{"compound": "the reaction IrF* → Ir* + F* on Ir(211) precovered with 5.5 H per nm²", "system": "1.09 nm² cell", "method": "rev-vdW-DF2", "remark": "this method puts whole depositions too far uphill", "ΔrE for separately adsorbed species [eV]": 0.91}
{"compound": "the reaction RuCp2* → Ru(Cp)* + (Cp)* on Ru(0001)", "method": "rev-vdW-DF2", "remark": "the saddle is mainly another motion than the bond's breaking", "ruthenium-carbon distance in the activated complex (bond being broken) [Å]": 2.18, "imaginary frequency of the transition state (magnitude, rigid slab) [cm^-1]": 90, "net atomic Bader charges summed over the adsorbate in the transition state [e]": -0.10, "ZPE(TS) − ZPE(reactant state) [eV]": -0.10}
{"compound": "amorphous Ga-Zn mixed oxide with a molar Ga-to-Zn ratio of 5:1", "system": "O atom (bonded to 2 Ga and 2 Zn; 2.83 Å from the defect) at an O vacancy holding one H (charge +1; as H on metal; the missing O was bonded to 3 Ga; nearest metals Ga at 2.0 Å, Ga at 2.4 Å, Ga at 2.5 Å, Ga at 3.1 Å and Zn at 3.5 Å)", "method": "r²SCAN", "remark": "not checked against measurements; a learned potential made the glass; without the cell's charged background, about 0.2 eV higher per unit of positive charge; with the core hole its sign may differ", "initial-state ΔBE(O 1s) vs. the O mean in the defect-free film [eV]": 0.32, "O 1s binding energy shift in the initial-state approximation, relative to the same atom without the defect [eV]": -0.15}
{"compound": "Ag + Tl system (two neutral atoms in free space)", "system": "lowest potential curve found, separated-atom asymptote set to zero", "method": "scalar-relativistic MP2", "remark": "not checked against measurements; lacks spin-orbit coupling, which matters here", "E_int at R = 2 Å [eV]": 2.062, "E_int at R = 2.2 Å [eV]": -0.590, "E_int at R = 2.4 Å [eV]": -1.603}
{"compound": "gaseous BiEt", "method": "PBE0-D3(BJ)", "interatomic distance between the central bismuth atom and the carbon atom of the ligand [Å]": 2.271, "IAO charge on the central Bi [e]": 0.19, "q_Bader(Bi), central atom [e]": 0.28}
{"compound": "titanium disilicide (TiSi2)", "space_group": "Cmcm", "system": "exactly stoichiometric", "method": "r2SCAN + transition-state theory with r2SCAN vibrations", "remark": "this method missed its lab check on diffusion in compounds; leaves out a mechanism that could be faster; a lower path may exist", "Ea of Si net-transport diffusivity (not tracer) at 300 °C, ∥ c [eV]": 1.18, "base-10 logarithm of the net-transport diffusion coefficient of silicon along [001], as distinct from its tracer value, in cm²/s at 100 °C": -18.4, "base-10 logarithm of the net-transport diffusion coefficient of silicon along [001], as distinct from its tracer value, in cm²/s at 300 °C": -12.9, "base-10 logarithm of the net-transport diffusion coefficient of silicon along [001], as distinct from its tracer value, in cm²/s at 400 °C": -11.3, "frequency factor D0 for net transport of silicon along c, as distinct from tracer diffusion [cm²/s]": 0.003, "activation volume of the non-tracer, net-transport diffusivity of Si in the [001] direction [atomic volumes]": 0.81}
{"compound": "ε-cobalt monosilicide", "system": "sulfur substituting for cobalt (SCo)", "method": "GGA-PBEsol", "remark": "not checked against measurements", "ΔE^f (hydrostatic, ΔV/V0 = -1.5%) [meV]": 204, "ΔE^f (hydrostatic, ΔV/V0 = +1.5%) [meV]": -202, "strain-induced change in formation energy for the most favourable defect orientation, (001) biaxial strain of -2% [meV]": 274, "strain-induced change in formation energy for the most favourable defect orientation, (001) biaxial strain of +2% [meV]": -412, "formation enthalpy change with uniaxial loading along [100] to -1% strain, for the preferred defect orientation [meV]": 34, "formation enthalpy change with uniaxial loading along [100] to +1% strain, for the preferred defect orientation [meV]": -71}
{"compound": "clean Cu(111)", "system": "reaction SiMe3Cl → SiMe3* + Cl* (SiMe3Cl = chlorotrimethylsilane), in-plane cell area 0.88 nm²", "method": "rev-vdW-DF2//r2SCAN+rVV10", "remark": "not checked against measurements", "energy change of reaction from isolated reactants to adsorbed products [eV]": -0.56}